Computed values

* beta-trisilicon tetranitride, Si-Si pair (Si_N–Si_N), in its lowest form at each charge: HSE06 (remark: the pair may not be bound; not checked against measurements) transition level above the valence band top at a hydrostatic volume change of -1.5% (+2/0) 1.195 eV, transition level above the valence band top at a hydrostatic volume change of +1.5% (+2/0) 1.202 eV, transition level above the valence band top at -2% biaxial strain in the (001) plane (+2/0) 1.043 eV, transition level above the valence band top at +2% biaxial strain in the (001) plane (+2/0) 1.366 eV, transition level above the valence band top at -1% strain under uniaxial stress along [100] in the most favourable orientation (+2/0) 1.175 eV, transition level above the valence band top at +1% strain under uniaxial stress along [100] in the most favourable orientation (+2/0) 1.222 eV
* zinc-blende gallium monoarsenide, Au on the Ga site, in its lowest form at each charge: HSE06 transition level above the valence band top at a hydrostatic volume change of -1.5% (-1/-2) 0.725 eV, transition level above the valence band top at a hydrostatic volume change of +1.5% (-1/-2) 0.696 eV, transition level above the valence band top at -2% biaxial strain in the (001) plane in the most favourable orientation (-1/-2) 0.723 eV, transition level above the valence band top at +2% biaxial strain in the (001) plane in the most favourable orientation (-1/-2) 0.673 eV, transition level above the valence band top at -1% strain under uniaxial stress along [110] in the most favourable orientation (-1/-2) 0.703 eV, transition level above the valence band top at +1% strain under uniaxial stress along [110] in the most favourable orientation (-1/-2) 0.703 eV
* alpha-quartz silicon(IV) oxide, Mg-N pair (Mg_Si–N_O), in its lowest form at each charge: HSE06 (remark: the supercell may bias an open shell's anisotropy; depends on the cell's size; not checked against measurements) transition level above the valence band top at a hydrostatic volume change of -1.5% (+2/+1) 2.081 eV, transition level above the valence band top at a hydrostatic volume change of +1.5% (+2/+1) 2.244 eV, transition level above the valence band top at -2% biaxial strain in the (001) plane (+2/+1) 2.075 eV, transition level above the valence band top at +2% biaxial strain in the (001) plane (+2/+1) 2.327 eV, transition level above the valence band top at -1% strain under uniaxial stress along [100] in the most favourable orientation (+2/+1) 2.151 eV, transition level above the valence band top at +1% strain under uniaxial stress along [100] in the most favourable orientation (+2/+1) 2.189 eV
* MgO (magnesium monoxide) [Fm-3m], Na-Ti pair (Na_Mg–Ti_Mg), in its lowest form at each charge: HSE06 (remark: the supercell may bias an open shell's anisotropy; not checked against measurements) transition level above the valence band top at a hydrostatic volume change of -1.5% (+1/0) 3.511 eV, transition level above the valence band top at a hydrostatic volume change of +1.5% (+1/0) 3.494 eV, transition level above the valence band top at -2% biaxial strain in the (001) plane in the most favourable orientation (+1/0) 3.468 eV, transition level above the valence band top at +2% biaxial strain in the (001) plane in the most favourable orientation (+1/0) 3.444 eV, transition level above the valence band top at -1% strain under uniaxial stress along [110] in the most favourable orientation (+1/0) 3.480 eV, transition level above the valence band top at +1% strain under uniaxial stress along [110] in the most favourable orientation (+1/0) 3.452 eV
* 4H-carborundum, F-Sc pair (F_C–Sc_Si), in its lowest form at each charge: HSE06 (remark: not checked against measurements) transition level above the valence band top at a hydrostatic volume change of -1.5% (+2/+1) 1.465 eV, transition level above the valence band top at a hydrostatic volume change of +1.5% (+2/+1) 1.451 eV, transition level above the valence band top at +2% biaxial strain in the (001) plane (+2/+1) 1.445 eV, transition level above the valence band top at -1% strain under uniaxial stress along [100] in the most favourable orientation (+2/+1) 1.360 eV, transition level above the valence band top at +1% strain under uniaxial stress along [100] in the most favourable orientation (+2/+1) 1.427 eV
* 2H-aluminium nitride, Be-Y pair (Be_Al–Y_Al), in its lowest form at each charge: HSE06 (remark: its two charges lie on unlike sites or axes; not checked against measurements) transition level above the valence band top at a hydrostatic volume change of -1.5% (0/-1) 1.165 eV, transition level above the valence band top at a hydrostatic volume change of +1.5% (0/-1) 1.098 eV, transition level above the valence band top at -2% biaxial strain in the (001) plane (0/-1) 1.496 eV, transition level above the valence band top at +2% biaxial strain in the (001) plane (0/-1) 0.737 eV, transition level above the valence band top at -1% strain under uniaxial stress along [100] in the most favourable orientation (0/-1) 1.220 eV, transition level above the valence band top at +1% strain under uniaxial stress along [100] in the most favourable orientation (0/-1) 1.085 eV
* diamond cubic elemental silicon [Fd-3m], As-S pair (As_Si–S_Si), in its lowest form at each charge: HSE06 transition level above the valence band top at a hydrostatic volume change of -1.5% (+1/0) 1.033 eV, transition level above the valence band top at a hydrostatic volume change of +1.5% (+1/0) 1.059 eV, transition level above the valence band top at -2% biaxial strain in the (001) plane in the most favourable orientation (+1/0) 0.873 eV, transition level above the valence band top at -1% strain under uniaxial stress along [110] in the most favourable orientation (+1/0) 0.972 eV, transition level above the valence band top at +1% strain under uniaxial stress along [110] in the most favourable orientation (+1/0) 1.030 eV
* α-aluminum(III) oxide [R-3c], Ca-Si pair (Ca_Al–Si_Al), in its lowest form at each charge: HSE06 (remark: the supercell may bias an open shell's anisotropy; not checked against measurements) transition level above the valence band top at a hydrostatic volume change of -1.5% (+1/0) 0.694 eV, transition level above the valence band top at a hydrostatic volume change of +1.5% (+1/0) 0.726 eV, transition level above the valence band top at -2% biaxial strain in the (001) plane (+1/0) 0.706 eV, transition level above the valence band top at +2% biaxial strain in the (001) plane (+1/0) 0.514 eV, transition level above the valence band top at -1% strain under uniaxial stress along [100] in the most favourable orientation (+1/0) 0.728 eV, transition level above the valence band top at +1% strain under uniaxial stress along [100] in the most favourable orientation (+1/0) 0.703 eV